With r2SCAN, we obtain for Zn₄MgO₅ (space group Immm, no. 71) a V/N of 9.7 Å³ per atom. With r2SCAN, we obtain for SnCdPb₂Se₄ (space group P3m1, no. 156) a V/N of 35.6 Å³ per atom.